Computed values

With PET-OMat-S+D3(BJ) (machine-learned potential), we obtain for Cd7Se5Te2 in R3m, no. 160 an elastic constant C44 of 10.74 GPa, a Poisson's ratio (Hill average) of 0.373, a longitudinal speed of sound in a polycrystal of 3.367 km/s, a transverse speed of sound in a polycrystal of 1.515 km/s and an elastic Debye temperature of 163.1 K.
With DFT-r2SCAN, we obtain for Ga3Al2P3Sb2 in Imm2 (-2% biaxial strain in the (001) plane) an energy relative to the unstrained cell of 7.363 meV/atom and a mean in-plane stress, positive in tension of -2.576 GPa.
Calculations on ZnHgS2 in Pmn21 (+1.5% biaxial strain in the (001) plane, other dimensions held) with DFT-PBEsol (remark: without LO-TO splitting) yield a highest zone-center phonon frequency of 309 cm-1.
Calculations on BiRb2OF5 in I4mm, no. 107 with DFT (LDA) yield a mean electron effective mass of 0.97 m_e.